Relaxed structures from a DFT study of interstitial Si at the perfect 60° dislocation in Si (Fd-3m)

They can include metastable forms and reference structures, such as a clean host or a free molecule. Learned potentials proposed many of the starting structures, and made any amorphous part.

The defect in the dipole's cell (Si577), relaxed in r2SCAN:
577
Lattice="18.2425 -18.9558 -1.0481 21.6862 18.9558 0.6063 0 0 15.3992" pbc="T T T"
Si 23.823 -0.392 -0.168
Si 25.948 0.475 -0.226
Si 17.635 -2.76 -0.052
Si 19.82 -16.199 0.009
Si 22.106 -15.401 0.023
Si 15.485 -3.596 0.012
Si 22.114 -3.553 -0.02
Si 24.323 -2.728 0.007
Si 15.478 -15.432 0.062
Si 15.631 -13.081 0.131
Si 22.272 -13.033 0.073
Si 24.546 -12.27 0.116
Si 17.838 -12.248 0.088
Si 17.889 -9.889 0.107
Si 24.594 -9.875 0.116
Si 20.101 -9.083 0.086
Si 13.502 -6.831 0.144
Si 20.053 -6.719 0.057
Si 26.846 -6.647 0.14
Si 15.645 -5.949 0.089
Si 22.265 -5.92 0.06
Si 11.303 -3.178 0.143
Si 13.54 -9.149 0.171
Si 26.851 -9.075 0.179
Si 29.098 -5.754 0.21
Si 29.096 -3.291 0.174
Si 11.34 -9.879 0.335
Si 10.895 -0.93 0.332
Si 31.541 -2.635 0.359
Si 9.131 -6.139 0.478
Si 38.797 -0.423 0.518
Si 32.224 -0.327 0.452
Si 34.5 0.395 0.518
Si 6.916 -6.775 0.596
Si 9.147 -3.854 0.585
Si 34.946 2.73 0.719
Si 4.993 -2.745 0.752
Si 30.785 3.847 0.876
Si 33.02 6.771 0.87
Si 5.436 -0.41 0.968
Si 7.711 0.308 1.038
Si 1.147 0.414 0.974
Si 30.804 6.133 0.983
Si 29.04 0.944 1.095
Si 8.399 2.617 1.134
Si 28.597 9.877 1.128
Si 28.619 3.194 1.306
Si 10.842 3.284 1.344
Si 24.385 3.715 1.335
Si 10.841 5.737 1.301
Si 24.253 6.036 1.322
Si 26.41 6.874 1.273
Si 13.09 9.05 1.323
Si 26.386 9.18 1.274
Si 24.302 13.074 1.342
Si 17.674 5.912 1.429
Si 13.095 6.626 1.363
Si 19.883 6.716 1.419
Si 19.834 9.078 1.394
Si 15.345 9.857 1.377
Si 22.042 9.891 1.361
Si 22.095 12.247 1.389
Si 15.394 12.252 1.381
Si 17.667 13.019 1.414
Si 24.459 15.424 1.415
Si 15.623 2.721 1.497
Si 22.292 2.768 1.518
Si 17.828 3.547 1.511
Si 17.834 15.388 1.467
Si 20.119 16.19 1.474
Si 13.98 -0.459 1.679
Si 20.548 -0.399 1.733
Si 27.186 -0.268 1.72
Si 16.118 0.386 1.67
Si 22.725 0.426 1.749
Si 18.752 -15.397 1.944
Si 18.771 -3.561 1.89
Si 14.382 -2.808 1.93
Si 20.958 -2.747 1.885
Si 16.514 -16.235 1.968
Si 18.926 -13.036 2.001
Si 21.166 -12.235 1.998
Si 21.221 -9.867 2.01
Si 16.793 -9.096 2.037
Si 23.459 -9.076 2.03
Si 16.742 -6.742 2.015
Si 23.427 -6.694 1.997
Si 18.928 -5.923 1.974
Si 25.662 -5.877 2.044
Si 12.369 -3.905 2.048
Si 25.556 -3.486 1.966
Si 27.786 -2.584 2.044
Si 14.567 -12.263 2.063
Si 14.608 -9.927 2.093
Si 27.975 -9.928 2.119
Si 30.235 -6.635 2.149
Si 12.44 -6.187 2.121
Si 10.24 -9.154 2.297
Si 32.521 -5.882 2.253
Si 32.64 -3.493 2.294
Si 31.138 0.7 2.258
Si 10.235 -6.856 2.363
Si 34.986 -2.76 2.351
Si 35.489 -0.428 2.446
Si 5.866 -5.961 2.546
Si 8.128 -2.952 2.546
Si 37.762 0.383 2.458
Si 5.941 -3.635 2.645
Si 31.747 2.918 2.731
Si 33.949 3.608 2.658
Si 10.848 -0.899 2.777
Si 34.046 5.937 2.765
Si 2.19 -0.395 2.899
Si 4.479 0.406 2.936
Si 8.57 -0.67 2.959
Si 4.951 2.742 2.994
Si 29.716 6.847 2.955
Si 29.704 9.146 3.025
Si 7.298 3.462 3.061
Si 7.418 5.853 3.096
Si 25.471 3.024 3.25
Si 27.524 6.152 3.179
Si 9.708 6.593 3.202
Si 11.965 9.89 3.228
Si 25.307 9.94 3.215
Si 12.149 2.62 3.325
Si 27.602 3.859 3.297
Si 14.286 5.871 3.308
Si 16.519 6.689 3.343
Si 23.179 6.75 3.293
Si 16.482 9.069 3.31
Si 23.13 9.1 3.281
Si 18.719 9.861 3.321
Si 18.773 12.229 3.336
Si 25.345 12.266 3.253
Si 21.012 13.035 3.326
Si 14.396 3.489 3.385
Si 21.169 3.568 3.434
Si 21.001 5.926 3.35
Si 21.19 15.394 3.388
Si 23.433 16.224 3.369
Si 12.692 0.302 3.506
Si 25.96 0.785 3.477
Si 18.99 2.749 3.457
Si 17.229 -0.426 3.637
Si 19.392 0.404 3.631
Si 23.942 -0.35 3.715
Si 22.146 -3.525 3.834
Si 17.639 -2.769 3.803
Si 19.817 -16.195 3.858
Si 15.456 -15.429 3.898
Si 22.101 -15.395 3.87
Si 22.269 -13.03 3.92
Si 17.837 -12.247 3.933
Si 20.105 -9.076 3.933
Si 20.063 -6.707 3.903
Si 15.637 -5.964 3.944
Si 22.28 -5.903 3.908
Si 15.491 -3.607 3.855
Si 11.224 -3 3.857
Si 24.378 -2.707 3.874
Si 15.625 -13.075 3.967
Si 24.543 -12.27 3.961
Si 17.891 -9.885 3.954
Si 24.592 -9.878 3.962
Si 26.849 -9.085 4.025
Si 13.507 -6.886 4.048
Si 26.845 -6.662 3.986
Si 29.101 -5.788 4.047
Si 29.103 -3.345 4.002
Si 13.527 -9.2 4.05
Si 11.317 -9.936 4.187
Si 31.504 -2.645 4.205
Si 32.023 -0.298 4.215
Si 28.201 0.606 4.183
Si 9.138 -6.097 4.316
Si 34.382 0.411 4.333
Si 6.924 -6.756 4.439
Si 9.138 -3.799 4.41
Si 38.8 -0.427 4.367
Si 5.017 -2.747 4.618
Si 34.912 2.735 4.556
Si 30.726 3.689 4.724
Si 32.974 6.702 4.723
Si 1.13 0.421 4.816
Si 30.754 6.01 4.836
Si 5.537 -0.422 4.857
Si 7.881 0.287 4.976
Si 8.432 2.623 4.995
Si 28.6 9.892 4.974
Si 26.422 6.863 5.115
Si 26.393 9.173 5.121
Si 28.62 2.81 5.161
Si 10.856 3.293 5.202
Si 10.846 5.742 5.154
Si 24.287 5.963 5.214
Si 13.098 6.628 5.214
Si 13.09 9.051 5.173
Si 19.834 9.075 5.247
Si 15.344 9.856 5.228
Si 22.044 9.887 5.216
Si 15.393 12.249 5.231
Si 22.096 12.246 5.242
Si 24.308 13.069 5.203
Si 15.611 2.721 5.343
Si 24.436 3.613 5.277
Si 17.671 5.907 5.281
Si 19.882 6.71 5.275
Si 17.665 13.017 5.264
Si 17.834 15.383 5.315
Si 24.474 15.422 5.277
Si 20.115 16.188 5.322
Si 22.297 2.767 5.373
Si 17.824 3.54 5.362
Si 13.846 -0.507 5.499
Si 16.012 0.373 5.501
Si 20.561 -0.409 5.569
Si 22.723 0.427 5.58
Si 18.771 -3.569 5.739
Si 20.955 -2.757 5.731
Si 16.499 -16.231 5.807
Si 18.743 -15.401 5.791
Si 18.919 -13.041 5.85
Si 21.16 -12.244 5.848
Si 23.416 -6.718 5.847
Si 18.934 -5.928 5.823
Si 12.293 -3.745 5.81
Si 25.562 -3.548 5.835
Si 14.38 -2.816 5.766
Si 14.585 -12.275 5.916
Si 21.213 -9.876 5.859
Si 16.799 -9.095 5.886
Si 23.452 -9.095 5.879
Si 16.749 -6.741 5.864
Si 12.384 -6.071 5.936
Si 25.653 -5.924 5.898
Si 14.626 -9.95 5.951
Si 27.975 -9.926 5.97
Si 30.235 -6.636 6.007
Si 27.875 -2.868 5.968
Si 27.48 -0.613 6.031
Si 10.232 -9.16 6.135
Si 32.519 -5.878 6.099
Si 32.642 -3.485 6.135
Si 10.219 -6.855 6.199
Si 34.985 -2.755 6.193
Si 35.451 -0.416 6.252
Si 37.742 0.388 6.285
Si 31.415 0.66 6.268
Si 5.883 -5.956 6.4
Si 8.188 -2.951 6.419
Si 5.984 -3.627 6.509
Si 33.978 3.627 6.521
Si 31.784 2.948 6.618
Si 34.062 5.95 6.619
Si 2.168 -0.391 6.726
Si 4.438 0.418 6.745
Si 29.199 0.656 6.786
Si 4.949 2.748 6.835
Si 29.7 6.819 6.79
Si 8.771 -0.728 6.916
Si 7.297 3.477 6.901
Si 7.416 5.862 6.941
Si 29.694 9.125 6.859
Si 27.516 6.079 7.001
Si 27.601 3.768 7.061
Si 9.707 6.597 7.051
Si 23.192 6.741 7.147
Si 23.138 9.093 7.132
Si 11.966 9.891 7.081
Si 25.323 9.92 7.072
Si 25.361 12.255 7.107
Si 12.151 2.588 7.183
Si 25.558 2.747 7.185
Si 14.392 3.478 7.238
Si 14.281 5.862 7.16
Si 21.01 5.92 7.202
Si 16.514 6.684 7.193
Si 16.478 9.064 7.16
Si 18.715 9.859 7.171
Si 18.769 12.226 7.185
Si 21.007 13.032 7.175
Si 21.181 15.391 7.235
Si 23.418 16.228 7.209
Si 18.994 2.747 7.307
Si 21.176 3.559 7.291
Si 17.222 -0.421 7.45
Si 12.755 0.275 7.427
Si 23.837 -0.423 7.536
Si 19.398 0.4 7.459
Si 25.988 0.398 7.54
Si 17.632 -2.763 7.643
Si 19.817 -16.198 7.705
Si 22.103 -15.403 7.72
Si 15.482 -3.599 7.708
Si 22.111 -3.569 7.678
Si 24.324 -2.761 7.709
Si 15.47 -15.432 7.758
Si 15.628 -13.081 7.827
Si 22.269 -13.036 7.771
Si 17.835 -12.251 7.785
Si 24.543 -12.277 7.815
Si 17.886 -9.892 7.805
Si 24.591 -9.885 7.816
Si 20.098 -9.089 7.784
Si 13.5 -6.834 7.842
Si 20.049 -6.726 7.755
Si 26.848 -6.676 7.848
Si 15.643 -5.952 7.787
Si 22.261 -5.934 7.758
Si 11.3 -3.183 7.841
Si 13.537 -9.152 7.87
Si 26.849 -9.095 7.881
Si 29.121 -5.843 7.947
Si 29.142 -3.427 7.93
Si 11.337 -9.884 8.034
Si 10.894 -0.935 8.03
Si 31.552 -2.656 8.074
Si 9.128 -6.149 8.174
Si 38.793 -0.42 8.207
Si 32.242 -0.338 8.191
Si 34.512 0.394 8.235
Si 6.913 -6.792 8.291
Si 9.145 -3.862 8.283
Si 34.933 2.736 8.417
Si 4.992 -2.745 8.451
Si 30.791 3.835 8.593
Si 33.019 6.766 8.572
Si 5.435 -0.41 8.666
Si 7.71 0.308 8.737
Si 1.143 0.416 8.668
Si 30.803 6.122 8.687
Si 8.398 2.617 8.833
Si 28.596 9.856 8.821
Si 28.636 3.163 9.037
Si 10.84 3.283 9.043
Si 10.839 5.736 9
Si 26.447 6.782 8.974
Si 13.088 9.047 9.025
Si 26.402 9.11 8.971
Si 24.301 13.075 9.039
Si 29.064 0.922 9.127
Si 24.462 3.558 9.114
Si 17.674 5.911 9.128
Si 24.298 5.918 9.054
Si 13.093 6.624 9.063
Si 19.883 6.712 9.119
Si 19.834 9.076 9.093
Si 15.342 9.856 9.076
Si 22.043 9.886 9.06
Si 22.094 12.245 9.086
Si 15.392 12.25 9.078
Si 17.664 13.021 9.112
Si 24.457 15.425 9.112
Si 15.621 2.721 9.195
Si 22.308 2.74 9.225
Si 17.828 3.545 9.209
Si 17.833 15.39 9.163
Si 20.116 16.195 9.17
Si 13.977 -0.46 9.376
Si 20.539 -0.418 9.43
Si 16.116 0.385 9.366
Si 22.715 0.398 9.44
Si 27.172 -0.319 9.519
Si 18.751 -15.397 9.642
Si 18.76 -3.57 9.586
Si 14.38 -2.81 9.628
Si 20.944 -2.765 9.578
Si 16.514 -16.234 9.663
Si 18.924 -13.038 9.699
Si 21.164 -12.239 9.697
Si 21.217 -9.872 9.709
Si 16.795 -9.097 9.736
Si 23.456 -9.086 9.73
Si 16.739 -6.744 9.713
Si 23.42 -6.707 9.697
Si 18.923 -5.93 9.672
Si 25.657 -5.897 9.743
Si 12.367 -3.908 9.746
Si 25.549 -3.512 9.67
Si 27.796 -2.635 9.733
Si 14.576 -12.258 9.763
Si 14.611 -9.922 9.792
Si 27.975 -9.937 9.826
Si 12.437 -6.19 9.82
Si 30.248 -6.672 9.882
Si 10.236 -9.162 9.997
Si 32.527 -5.897 9.959
Si 32.654 -3.509 10.001
Si 31.234 0.708 10.046
Si 10.231 -6.863 10.061
Si 34.997 -2.765 10.055
Si 35.516 -0.434 10.148
Si 5.867 -5.966 10.239
Si 8.128 -2.954 10.243
Si 37.779 0.383 10.157
Si 5.94 -3.638 10.341
Si 33.968 3.623 10.369
Si 10.848 -0.9 10.475
Si 31.768 2.952 10.463
Si 34.057 5.951 10.469
Si 2.188 -0.392 10.594
Si 4.477 0.407 10.634
Si 8.569 -0.672 10.657
Si 4.949 2.743 10.693
Si 29.71 6.831 10.659
Si 29.696 9.133 10.723
Si 7.297 3.461 10.761
Si 7.416 5.851 10.797
Si 27.534 6.074 10.914
Si 9.706 6.587 10.905
Si 11.971 9.866 10.947
Si 25.312 9.926 10.892
Si 25.347 12.256 10.939
Si 12.148 2.619 11.023
Si 27.621 3.759 11.041
Si 14.283 5.87 11.008
Si 21.006 5.917 11.045
Si 16.516 6.689 11.039
Si 23.19 6.727 10.977
Si 16.48 9.068 11.008
Si 23.136 9.084 10.969
Si 18.716 9.862 11.017
Si 18.772 12.231 11.032
Si 21.009 13.042 11.018
Si 25.551 2.793 11.076
Si 14.394 3.489 11.084
Si 21.174 3.558 11.13
Si 21.188 15.4 11.083
Si 23.432 16.229 11.064
Si 12.691 0.302 11.204
Si 18.992 2.746 11.153
Si 17.224 -0.426 11.333
Si 19.386 0.4 11.325
Si 23.904 -0.395 11.403
Si 26.061 0.481 11.408
Si 22.111 -3.557 11.528
Si 17.639 -2.768 11.501
Si 19.818 -16.194 11.557
Si 15.468 -15.43 11.601
Si 22.101 -15.394 11.57
Si 22.268 -13.029 11.621
Si 17.838 -12.25 11.634
Si 20.1 -9.086 11.633
Si 20.051 -6.721 11.603
Si 15.643 -5.956 11.643
Si 22.264 -5.925 11.607
Si 15.492 -3.602 11.554
Si 11.225 -3 11.556
Si 24.326 -2.742 11.559
Si 15.629 -13.075 11.669
Si 24.543 -12.269 11.662
Si 17.888 -9.89 11.655
Si 24.592 -9.877 11.664
Si 26.849 -9.083 11.728
Si 13.514 -6.87 11.748
Si 26.843 -6.658 11.691
Si 29.089 -3.322 11.714
Si 13.544 -9.18 11.75
Si 29.096 -5.776 11.756
Si 11.338 -9.9 11.89
Si 31.519 -2.65 11.905
Si 9.139 -6.096 12.014
Si 32.11 -0.321 11.955
Si 34.434 0.405 12.043
Si 6.924 -6.752 12.136
Si 9.139 -3.798 12.109
Si 38.811 -0.428 12.069
Si 5.018 -2.747 12.315
Si 34.929 2.736 12.261
Si 33.014 6.748 12.429
Si 1.136 0.421 12.517
Si 30.803 3.797 12.459
Si 30.799 6.094 12.547
Si 5.535 -0.422 12.555
Si 7.88 0.287 12.674
Si 8.431 2.622 12.694
Si 28.598 9.897 12.67
Si 26.412 6.881 12.801
Si 26.388 9.188 12.808
Si 10.856 3.291 12.903
Si 10.846 5.739 12.857
Si 24.286 5.961 12.904
Si 13.099 6.62 12.921
Si 13.094 9.04 12.886
Si 19.833 9.077 12.939
Si 15.346 9.851 12.93
Si 22.039 9.9 12.892
Si 15.399 12.243 12.935
Si 22.094 12.255 12.928
Si 24.308 13.072 12.888
Si 15.609 2.721 13.04
Si 28.708 3.007 12.978
Si 24.436 3.605 12.976
Si 17.668 5.908 12.975
Si 19.879 6.711 12.964
Si 17.67 13.014 12.965
Si 17.841 15.379 13.018
Si 24.474 15.424 12.969
Si 20.121 16.188 13.023
Si 22.294 2.76 13.072
Si 17.821 3.541 13.055
Si 13.847 -0.505 13.199
Si 16.013 0.375 13.201
Si 20.543 -0.412 13.266
Si 22.701 0.417 13.265
Si 18.766 -3.571 13.441
Si 20.947 -2.759 13.431
Si 27.242 -0.313 13.373
Si 16.508 -16.231 13.511
Si 18.75 -15.4 13.494
Si 21.163 -12.24 13.55
Si 23.419 -6.704 13.548
Si 18.933 -5.929 13.524
Si 12.296 -3.737 13.51
Si 25.545 -3.505 13.518
Si 14.384 -2.812 13.467
Si 18.922 -13.039 13.552
Si 14.591 -12.274 13.619
Si 21.216 -9.871 13.56
Si 16.801 -9.094 13.587
Si 23.455 -9.085 13.58
Si 16.749 -6.74 13.564
Si 12.39 -6.062 13.637
Si 25.654 -5.89 13.593
Si 27.79 -2.632 13.585
Si 14.629 -9.948 13.652
Si 27.975 -9.922 13.672
Si 30.231 -6.618 13.709
Si 10.24 -9.141 13.838
Si 32.522 -5.879 13.8
Si 32.645 -3.49 13.837
Si 10.223 -6.839 13.901
Si 34.991 -2.759 13.895
Si 31.366 0.657 13.933
Si 35.479 -0.424 13.963
Si 37.761 0.386 13.991
Si 5.884 -5.951 14.098
Si 8.19 -2.949 14.118
Si 29.083 0.915 14.054
Si 5.985 -3.623 14.207
Si 33.996 3.625 14.228
Si 31.808 2.942 14.322
Si 34.07 5.952 14.323
Si 2.17 -0.393 14.428
Si 4.439 0.417 14.445
Si 4.949 2.748 14.535
Si 29.704 6.859 14.497
Si 8.773 -0.726 14.615
Si 7.297 3.478 14.601
Si 7.416 5.864 14.642
Si 29.7 9.158 14.564
Si 27.494 6.195 14.72
Si 27.568 3.914 14.79
Si 9.707 6.6 14.752
Si 23.165 6.79 14.805
Si 23.125 9.129 14.81
Si 11.964 9.9 14.784
Si 25.314 9.945 14.756
Si 25.358 12.273 14.798
Si 12.153 2.588 14.883
Si 25.549 2.827 14.899
Si 14.395 3.476 14.94
Si 14.285 5.858 14.863
Si 21.001 5.928 14.893
Si 16.517 6.683 14.892
Si 16.482 9.063 14.861
Si 18.719 9.858 14.869
Si 18.774 12.225 14.886
Si 21.011 13.031 14.872
Si 21.185 15.39 14.935
Si 23.422 16.225 14.908
Si 18.984 2.751 15
Si 21.162 3.565 14.979
Si 12.757 0.276 15.129
Si 17.222 -0.419 15.152
Si 19.395 0.406 15.16
